First-principles data

| formula | symmetry | functional | remark | ΔH$_{f}$ [eV atom⁻¹] |
|---|---|---|---|---|
| Nb-Ta-Mo compound NbTa$_{5}$Mo$_{6}$ | Immm | r2SCAN+rVV10 | doubtful: it includes the strain energy of another functional's geometry | -0.2 |
| Mo$_{2}$S$_{4}$Se$_{2}$W | P3m1 | MACE-MPA-0 (machine-learned potential) | doubtful: it includes the strain energy of another functional's geometry | -0.7 |